Simulation summary

α-cristobalite SiO2(101) surface with a single-silanol density of 4.9 nm⁻², reaction O-SiMe2(NMe2)* + OH → O-SiMe(NMe2)(CH2)* + H2O (hydrogen abstraction by a radical; following O-H* + SiMe2(NMe2)2 → O-SiMe2(NMe2)* + HNMe2; the grafted Si is bonded to one O of the surface), 1.63 nm² cell / r2SCAN+rVV10 (remark: not checked against measurements) / E_rxn (separated products vs. separated reactants) -0.75 eV / reaction energy ΔE, separated reactants → adsorbed products (before desorption) -0.92 eV / desorption energy E_des (gaseous product) 0.17 eV
reaction SiBr* + H* → HBr* + Si* on Si-terminated hexagonal MoSi2(10-11) / RPBE//rev-vdW-DF2 (remark: not checked against measurements) / reaction energy for separately adsorbed reactants and products 1.23 eV
*C2H2 + *O → *CHC + *OH on Ru(10-11) / r2SCAN+rVV10//rev-vdW-DF2 (remark: not checked against measurements) / reaction energy for separately adsorbed reactants and products 0.25 eV
AlN (0001) face covered with adsorbed hydrogen, reaction H(g) + H* → H2(g) (abstraction by a radical) at a surface Al atom, H on three top atoms in four, 1.00 nm² cell / RPBE//r2SCAN+rVV10 (remark: not checked against measurements) / E_rxn (separated products vs. separated reactants) -1.07 eV / reaction energy ΔE, separated reactants → adsorbed products (before desorption) -1.22 eV / desorption energy E_des (gaseous product) 0.14 eV
amorphous Al2O3 with 7.2 OH per nm², reaction [C8H17S]* + MoCl5 → Cl* + [C8H17S]MoCl4 at a full inhibitor layer of 1-octanethiol (bound by OctSH + OH* → C8H17S* + H2O; 4.5 per nm²), 1.11 nm² cell / rev-vdW-DF2//r2SCAN+rVV10 (remark: not checked against measurements; one patch of a glass that a learned potential made; the separated products may be too high; the slab has a lower form) / reaction energy including product desorption, relative to the separated reactants -0.18 eV
CH3CH2CHC* dissociation to CH3CHCHC* + H* at the (110) surface of molybdenum / RPBE//rev-vdW-DF2 (remark: not checked against measurements) / reaction energy for separately adsorbed reactants and products -0.29 eV
the reaction SiH2Cl* → SiH2* + Cl* on Rh(211) / rev-vdW-DF2 (remark: not checked against measurements; a bond is so stretched that an adsorbate may be little more than its pieces) / reaction energy for separately adsorbed reactants and products -0.68 eV
step in which adsorbed MoF5 and adsorbed SiI3 react to give adsorbed MoF4 and adsorbed SiFI3 on Si-terminated Mo3Si(110) / r2SCAN+rVV10//rev-vdW-DF2 (remark: this method puts whole depositions too far uphill; a bond is so stretched that an adsorbate may be little more than its pieces) / reaction energy for separately adsorbed reactants and products -0.63 eV